Simulation summary

Q: What does vdW-DF-cx give for cubic Rb₂ZnF₆ (space group Fm-3m)?
A: The formation energy per atom is -2.18 eV atom⁻¹.